{"compound": "Si(110):H", "system": "reaction CH3(g) + H* → CH4(g) (abstraction by a radical) at a surface Si atom, 1.25 nm² cell", "method": "HSE06-D3(BJ)//r²SCAN+rVV10", "remark": "r2SCAN+rVV10 missed its lab check on barriers", "reaction barrier with respect to the adsorbed initial state [eV]": 0.06, "ΔE_TS (vs. separated reactants) [eV]": -0.07, "E(TS) − E(adsorbed products) [eV]": 1.37, "overall activation energy (maximum energy increase from any state to any later state, including desorption) [eV]": 0.13}
{"compound": "α-cristobalite SiO₂(101) with a single-silanol density of 4.9 nm⁻²", "system": "reaction O-H* + SiH2(NHtBu)2 → O-SiH(NHtBu)2* + H2 (first ligand exchange), 1.63 nm² cell", "method": "HSE06-D3(BJ)//r²SCAN+rVV10", "remark": "r2SCAN+rVV10 missed its lab check on barriers", "reaction barrier with respect to the adsorbed initial state [eV]": 1.55, "ΔE_TS (vs. separated reactants) [eV]": 0.31, "E(TS) − E(adsorbed products) [eV]": 2.45, "overall activation energy (maximum energy increase from any state to any later state, including desorption) [eV]": 1.55}